Simulation summary

Task: estimate the DFT-r2SCAN result for KFePb2O6 (space group R3) (remark: not the ground state; without LO-TO splitting).
Answer: top optical phonon 614 cm⁻¹

Q: What does optPBE-vdW give for Cu3YAl2O6 (space group C2/m)?
A: The energy of formation is -2.33 eV per atom.

Task: estimate the r²SCAN+rVV10 result for IrRu3 (space group Pm-3m).
Answer: density of states within about 0.2 eV of the Fermi level 0.906 states/eV per atom, mean Fermi velocity 6.512 10⁵ m/s, Drude plasma energy (mean over directions) 9.793 eV and resistivity times mean free path, ρλ (mean over directions) 4.258 10⁻¹⁶ Ω m²

Task: estimate the GFN1-xTB (tight binding) result for ordered In0.25Ga0.75P0.75As0.25 (space group Amm2).
Answer: lowest optical phonon at the zone centre (negative if imaginary) 49.37 cm⁻¹

Q: What does DFT-r2SCAN give for Ca3NbO4 (space group P2/c) (on the lattice of Ca3VO4) (remark: without LO-TO splitting)?
A: The top optical phonon is 493 cm⁻¹.

Task: estimate the PET-OMAD-S (machine-learned potential) result for In3Ga2Al2As7 (space group I-4m2).
Answer: shear modulus (Hill average) 29.74 GPa, Young's modulus (Hill average) 76.47 GPa, elastic constant C11 107.0 GPa, elastic constant C12 25.55 GPa, elastic constant C13 46.21 GPa and elastic constant C33 85.57 GPa

Q: What does DFT-PBEsol give for BaZn3O4 (space group Cmmm)?
A: The theoretical band gap is 0.27 eV.

Q: What does AK13 give for wurtzite-kesterite Ag2ZnSnS4?
A: The theoretical band gap is 1.69 eV.

Task: estimate the DFT-r2SCAN result for Sr2SnO4 (space group P21/m) (external pressure of 4 GPa) (remark: without LO-TO splitting).
Answer: top optical phonon 732 cm⁻¹

Task: estimate the DFT-PBEsol result for BaPdZnIn (space group R3m).
Answer: density of states within about 0.2 eV of the Fermi level 0.560 states/eV per atom and mean Fermi velocity 4.642 10⁵ m/s

Task: estimate the HISS result for YAl3O6 (space group R3) (+1.5% axial strain in the [0001] direction).
Answer: volume 9.6 Å³ per atom

Q: What does DFT-HSE06 give for MgHfSiO5 (space group Cc) (on the lattice of MgTiSiO5)?
A: The theoretical smallest direct gap is 6.414 eV.

Task: estimate the r²SCAN+rVV10 result for Sn3O4 (space group P21/c) ((100)-plane biaxial strain: +1.2%).
Answer: lattice constant a 8.087 Å, lattice constant b 4.904 Å, lattice constant c 5.818 Å, density 6.070 g/cm³, mean distance to the nearest neighbour 2.072 Å and shortest distance from O to its first shell of neighbours 2.067 Å

Q: What does DFT (LDA) give for H2AsPZrO6 (space group P3m1) (remark: doubtful: the cell and its end members may not have kept one structure)?
A: The energy of mixing from H2P2ZrO6 and H2As2ZrO6 in the P-3m1 structure is 1.804 meV/atom.

Q: What does PBEsol+SOC give for MnFeZn4 (space group P4/mmm)?
A: The density of states within about 0.2 eV of the Fermi level is 0.559 states/eV per atom, the largest spin moment on one atom is 2.975 μB and the largest orbital moment on one atom, in size is 0.068 μB.

Q: What does PET-OMat-S (machine-learned potential) give for Nb4GaSiN2 (space group P-6m2)?
A: The lowest optical phonon at the zone centre (negative if imaginary) is 84.84 cm⁻¹.

Task: estimate the rigid-ion Morse (force field) result for Ba3SiO5 (space group P-43m) (remark: without LO-TO splitting).
Answer: top optical phonon 887 cm⁻¹

Q: What does CHGNet 0.3.0 (machine-learned potential) give for Na3MnH6 (space group R-3) ((11-20)-plane biaxial strain: -3.6%) (remark: without LO-TO splitting)?
A: The top optical phonon is 2075 cm⁻¹.

Q: What does optB88-vdW give for ScSb2Se4Br (space group C2/m) (remark: doubtful: it includes the strain energy of another functional's geometry)?
A: The energy of formation is -0.85 eV per atom.

Q: What does r²SCAN+rVV10 give for PbSc2RuO6 (space group R3) (-1% biaxial strain in the (0001) plane)?
A: The volume is 12.4 Å³ per atom.

Q: What does r²SCAN+rVV10 give for PbTa2O6 (space group P4/mmm) (+0.75% axial strain in the [001] direction)?
A: The theoretical smallest direct gap is 3.082 eV.

Task: estimate the DFT-HSE06 result for tetragonal rutile SnO2.
Answer: theoretical band gap 2.80 eV
As measured, it has a band gap of 3.5 eV (rutile).

Task: estimate the optB88-vdW result for Sr2FeO2F2 (space group I4/mmm) (-1.2% axial strain in the [110] direction).
Answer: net moment 0.46 μB per atom

Task: estimate the DFT-r2SCAN result for Mn7Ir (space group I4/mmm) (remark: doubtful).
Answer: lowest optical phonon at the zone centre (negative if imaginary) 116.8 cm⁻¹